{"compound": "amorphous In-Ga oxide (In:Ga = 1:2)", "system": "O atom (bonded to 2 In and 1 Ga; 3.30 Å from the defect) at interstitial H (charge +1; as a hydroxyl; nearest metals Ga at 2.4 Å, In at 2.6 Å, In at 2.7 Å, In at 3.0 Å and Ga at 3.1 Å)", "method": "LAK on r²SCAN geometries", "remark": "such values missed their lab check; a learned potential made the glass", "quadrupole coupling C_Q of ¹⁷O [MHz]": 5.18}
{"compound": "In-Zn-O in the amorphous phase (In:Zn at. ratio 1:1)", "system": "O atom (bonded to 2 In and 2 Zn; 3.68 Å from the defect) at an O vacancy holding two H (charge 0; as two H on metals; the missing O was bonded to 3 In; nearest metals In at 1.9 Å, In at 2.3 Å, In at 2.4 Å, Zn at 3.2 Å and Zn at 3.3 Å)", "method": "HSE06 on r²SCAN geometries", "remark": "such values missed their lab check; a learned potential made the glass; includes a lasting rearrangement of the glass", "quadrupole coupling C_Q of ¹⁷O [MHz]": -1.45}